Calculated properties

r²SCAN predicts that Sc2O2Se (space group P63/mmc) has a D_calc of 4.66 g/cm^3, a formation energy ΔEcp relative to the most competing phases of 0 meV atom⁻¹ and a crystal binding energy relative to isolated atoms of 6.48 eV per atom.
r²SCAN gives CrGa2 (space group C2/c) a D_calc of 6.99 g/cm^3, a formation energy ΔEcp relative to the most competing phases of 86 meV atom⁻¹, a crystal binding energy relative to isolated atoms of 3.08 eV per atom and a density of states at the Fermi energy of 0.31 per eV per atom.
r²SCAN predicts that ScAl2 (space group I41/amd) has a D_calc of 3.04 g/cm^3, a formation energy ΔEcp relative to the most competing phases of 81 meV atom⁻¹, a crystal binding energy relative to isolated atoms of 4.19 eV per atom and a density of states at the Fermi energy of 0.65 per eV per atom. In experiments on ScAl2 (Fd-3m), the density is 3.017 g/cm³ (X-ray density).
r²SCAN gives YPt4 (space group Imma) a D_calc of 16.84 g/cm^3, a crystal binding energy relative to isolated atoms of 6.20 eV per atom and a density of states at the Fermi energy of 0.64 per eV per atom.
DFT-LDA gives Cu7Zn9 (space group Pm-3m) a D_calc of 8.96 g/cm^3, a formation energy ΔEcp relative to the most competing phases of 30 meV atom⁻¹ and a density of states at the Fermi energy of 0.22 per eV per atom.
GGA-PBEsol predicts that YRe2SiC (space group Pnma) has a D_calc of 10.84 g/cm^3, a formation energy ΔEcp relative to the most competing phases of -4 meV atom⁻¹ and a density of states at the Fermi energy of 0.36 per eV per atom.
r²SCAN gives Mn5GeSi2 (space group Amm2) a D_calc of 6.41 g/cm^3, a formation energy ΔEcp relative to the most competing phases of 9 meV atom⁻¹, a crystal binding energy relative to isolated atoms of 3.98 eV per atom and a density of states at the Fermi energy of 0.33 per eV per atom.
r²SCAN predicts that Co2CuGe2 (space group Pmma) has a D_calc of 8.62 g/cm^3, a formation energy ΔEcp relative to the most competing phases of 25 meV atom⁻¹, a crystal binding energy relative to isolated atoms of 4.28 eV per atom and a density of states at the Fermi energy of 0.41 per eV per atom.
r²SCAN predicts that NaInCl3 (space group R3) has a D_calc of 2.96 g/cm^3, a formation energy ΔEcp relative to the most competing phases of 27 meV atom⁻¹ and a crystal binding energy relative to isolated atoms of 3.04 eV per atom.
optB86b-vdW gives mitrofanovite Pt3Te4 a D_calc of 10.92 g/cm^3, a formation energy ΔEcp relative to the most competing phases of -6 meV atom⁻¹ and a density of states at the Fermi energy of 0.31 per eV per atom.
r²SCAN predicts that Ti5MnSb2 (space group I4/mcm) has a D_calc of 6.31 g/cm^3, a formation energy ΔEcp relative to the most competing phases of 4 meV atom⁻¹, a crystal binding energy relative to isolated atoms of 4.41 eV per atom and a density of states at the Fermi energy of 0.93 per eV per atom.
r2SCAN+rVV10 predicts that Tl2TiO3 (space group Pnma) has a D_calc of 7.50 g/cm^3, a formation energy ΔEcp relative to the most competing phases of -33 meV atom⁻¹ and a crystal binding energy relative to isolated atoms of 5.12 eV per atom.